Simulation summary

Calculations on TiVGe (Pmmn) with optB88-vdW (remark: doubtful: it includes the strain energy of another functional's geometry) yield an energy of formation of -0.50 eV per atom.